Compound; Symmetry; Method; Formation energy [eV per atom]
Ca2HgZnSe4; R3m; vdW-DF2; -1.11
CaRuGa2; P4/mmm; DFT-HSE06; -0.43
In2Ga4PBi5; P3m1, #156; SevenNet-l3i5+D3(BJ) (machine-learned potential); 0.06
MgZrIrCu; F-43m; PET-OMat-S (machine-learned potential); -0.47